BaGaSn in P3m1, No. 156
functional: r2SCAN
heat of formation: -0.66 eV atom⁻¹